Calculated properties

| Compound | Space group | Case | Theory | Remark | Result | experiment |
|---|---|---|---|---|---|---|
| corundum-type indium sesquioxide | - | - | GGA-PBEsol | doubtful: it includes the strain energy of another functional's geometry | E_form -1.63 eV atom⁻¹ | formation enthalpy = -925.92 kJ/mol (α, 298 K) |
| CaB3C3 | R3m | neutral H interstitial, 28-atom supercell, referenced to the pure elements | GGA-PBEsol | - | formation energy 1.19 eV | - |
| AlBNSb | R3m | - | GGA-PBEsol | - | a 3.396 Å; unit-cell edge length c 17.34 Å; crystal density 4.995 g/cc; mean nearest-neighbour (NN) spacing 1.842 Å; shortest interatomic distance 1.566 Å | - |
| Sn2WMoS8 | Pmm2 | Ga replacing Sn (site 1 of 2), sublattice concentration 1/4 | optB88-vdW | doubtful: it includes the strain energy of another functional's geometry | substitutional energy -0.31 eV | - |
| Li2AlInTe4 | I-4 | - | HSE | doubtful: it includes the strain energy of another functional's geometry | energy of mixing ΔE_mix (reference states: LiInTe2 and LiAlTe2, both in space group I-42d) -0.883 meV/atom | - |
| B2 CoAl | Pm-3m | (110) surface, 12.0 Å film | r²SCAN | doubtful: it includes the strain energy of another functional's geometry | E_surf 2.44 J m-2 | - |
| fluorite-type Al2Cu | Fm-3m | - | GGA-PBE | - | mean density of states in a window of roughly ±0.4 eV centred on E_F 0.272 states/eV per atom | - |
| GeSb2Te4 (GST124) | - | two-dimensional structure | PBE0@PBE | doubtful | electron affinity (EA) 4.49 eV | - |
| (10-11) ThCu2 surface | P6/mmm | 10.1 Å thick layer | r²SCAN+SOC | doubtful: it includes the strain energy of another functional's geometry | E_surf 1.28 J m-2 | - |
| (010) YSc2In2N5 surface | Imm2 | 4.7 Å thick layer | GGA-PBE | - | E_surf 0.85 J m-2 | - |
| MgZn4SSe4 | R3m | B replacing Zn (site 2 of 4), sublattice concentration 1/12 | GGA-PBEsol | doubtful | M_tot per cell 0.298 Bohr magnetons; maximum site-projected spin moment 0.027 Bohr magnetons | - |
| (111) AuCu3-type YIn3 surface | - | 10.5 Å thick layer | rVV10 | doubtful | mean density of states in a window of roughly ±0.2 eV centred on E_F 0.549 states/eV per atom | - |